Simulation summary

Sr2Ga2Ge (C2/m) by r2SCAN+D3(BJ)-ATM (remark: doubtful: it includes the strain energy of another functional's geometry) => formation energy -0.6 eV per atom
monoclinic Y6Si2CI6 (C2/m, monoclinic) by SCAN+rVV10 (remark: doubtful: it includes the strain energy of another functional's geometry) => formation energy -1.4 eV per atom
monoclinic ordered Sn0.4Ge0.6Se0.8Te0.2 (Cm, monoclinic) by HSE06 hybrid DFT => formation energy -0.2 eV per atom
TaMo3S4Se4 (Pm) by rev-vdW-DF2 (remark: doubtful: it includes the strain energy of another functional's geometry) => formation energy -0.9 eV per atom
V9Te2Se6 (P1) by DFT (PBEsol) => formation energy -0.6 eV per atom
orthorhombic Ag4Zn8Ga (Pmm2, orthorhombic) by r2SCAN meta-GGA => formation energy 0.0 eV per atom
monoclinic ordered Y2Si2.5Ge0.5 (C2/m, monoclinic) by vdW-DF-cx (remark: doubtful: it includes the strain energy of another functional's geometry) => formation energy -0.8 eV per atom
rhombohedral Ag2TcI6 (R-3, rhombohedral), nanosheet, 1 layer thick by r2SCAN meta-GGA (remark: doubtful: it includes the strain energy of another functional's geometry) => formation energy -0.3 eV per atom
NbWS2Te2 (Cm) by HSE06+D3(BJ) (remark: doubtful: it includes the strain energy of another functional's geometry) => formation energy -0.7 eV per atom
tetragonal Y5AuSe4 (I4/m, tetragonal) by SevenNet-l3i5 (machine-learned potential) => formation energy -1.5 eV per atom
BiSbSeTe2 (P2/m) by rev-vdW-DF2 => formation energy -0.2 eV per atom
rhombohedral PtPd2Te6 (R-3, rhombohedral) by DFT-LDA (remark: doubtful: it includes the strain energy of another functional's geometry) => formation energy -0.3 eV per atom
tetragonal Zr2ZnIn (P4/mmm, tetragonal) by PET-MAD-S 1.6 (machine-learned potential) => formation energy -0.4 eV per atom
orthorhombic LaYAl2O6 (Imm2, orthorhombic) by r2SCAN meta-GGA => formation energy -3.7 eV per atom
orthorhombic ordered W0.5Mo0.5SSe (Pmc2_1, orthorhombic), nanosheet, 1 layer thick by PET-OMat-S+D3(BJ) (machine-learned potential) => formation energy -0.7 eV per atom
monoclinic TlHClBr (Cm, monoclinic) by DFT (PBEsol) => formation energy -0.7 eV per atom